Computed values

Compound & Case & Theory & Remark & l = 0 component of the spin population in the atom's PAW augmentation sphere [electrons] & Spin-up minus spin-down p occupancy of the atom's PAW sphere [electrons] & Spin-up minus spin-down d occupation in the atom's PAW sphere [electrons] \\
\hline
amorphous InGaZnO4 of low density (4.75 g/cm³) & In atom (neighbours O at 2.03, 2.07, 2.12, 2.19 and 2.27 Å; nearest metal Zn at 2.98 Å; 4.43 Å from the defect) at interstitial H (charge 0; as H on metal; nearest metals Zn at 1.6 Å, Ga at 3.5 Å, Ga at 4.1 Å, Ga at 4.2 Å and In at 4.4 Å) & HSE06 on r²SCAN geometries & a learned potential made the glass; this form is never the stable one in HSE06 & -0.002 & 0.000 & 0.002 \\